Simulation summary

| formula | space group | case | method | remark | result |
|---|---|---|---|---|---|
| CoAgCu6 | P4/mmm | Fe substituting for Co, 1 in 4 | PBEsol | - | density of states within about 0.4 eV of the Fermi level 0.690 states/eV per atom; spin polarisation near the Fermi level -55.37 %; net spin moment of the cell 5.937 μB; largest spin moment on one atom 2.712 μB |
| RuO2 | Pa-3 | Cr substituting for Ru, 1 in 8 | MS2 | - | density of states within about 0.4 eV of the Fermi level 0.484 states/eV per atom; spin polarisation near the Fermi level -4.98 %; net spin moment of the cell 1.982 μB; largest spin moment on one atom 2.571 μB |
| Zn2AuCaGe | I4mm | neutral Ca_{Au}, supercell of 25 atoms | r²SCAN+SOC | - | density of states within about 0.4 eV of the Fermi level 0.306 states/eV per atom |
| UPS | P4/nmm | neutral P-on-S antisite, 24-atom cell | PBEsol | - | density of states within about 0.4 eV of the Fermi level 1.591 states/eV per atom; spin polarisation near the Fermi level 57.66 %; net spin moment of the cell 14.57 μB; largest spin moment on one atom 1.616 μB |
| Zn2Ni3Hf | P-3m1 | Cu_{Zn} (next to 3 Hf, 8 Ni and 3 Zn), substitution level 1/12 | r2SCAN | - | density of states within about 0.4 eV of the Fermi level 0.586 states/eV per atom |
| Co4NiMn5 | P4/mmm | - | r2SCAN | - | density of states within about 0.4 eV of the Fermi level 0.652 states/eV per atom; spin polarisation near the Fermi level 68.41 %; largest spin moment on one atom 3.474 μB |
| Ca2Ni3CuGa4 | P-4m2 | neutral Ni vacancy (4-fold site), 30-atom cell | PBEsol | - | density of states within about 0.4 eV of the Fermi level 0.551 states/eV per atom |
| ZrScSi | P4/nmm | neutral Sc_{Zr}, supercell of 24 atoms | HSE06 | - | density of states within about 0.4 eV of the Fermi level 0.485 states/eV per atom |
| Mo2NbHf3N6 | R3 | - | EV93 | - | density of states within about 0.4 eV of the Fermi level 0.287 states/eV per atom |
| arsenic monoxide | P-1 | - | rVV10 | - | density of states within about 0.4 eV of the Fermi level 0.138 states/eV per atom; shear modulus (Hill average) 21.03 GPa; Young's modulus (Hill average) 53.78 GPa; Poisson's ratio (Hill average) 0.279 |
| AgGdSi | P-62m | Hf_{Gd}, substitution level 1/9 | PBEsol | - | density of states within about 0.4 eV of the Fermi level 0.394 states/eV per atom; spin polarisation near the Fermi level -29.47 %; net spin moment of the cell 56.33 μB; largest spin moment on one atom 7.008 μB |
| Ga4Pd2RuCa | R-3m | Hf_{Ca}, substitution level 1/4 | TM | - | density of states within about 0.4 eV of the Fermi level 0.401 states/eV per atom |
| PtIr2Zr | P4/mmm | neutral V_{Pt}, supercell of 32 atoms | r²SCAN+rVV10+SOC | - | density of states within about 0.4 eV of the Fermi level 0.580 states/eV per atom |
| NbHf2C3 | P-3m1 | - | HSE06 | - | density of states within about 0.4 eV of the Fermi level 0.202 states/eV per atom |
| Al3Ti4 | Cmmm | Zn_{Al}, substitution level 1/12 | vdW-DF-C09 | - | density of states within about 0.4 eV of the Fermi level 0.720 states/eV per atom |
| SnAg7 | Fm-3m | - | rev-vdW-DF2 | doubtful | density of states within about 0.4 eV of the Fermi level 0.295 states/eV per atom |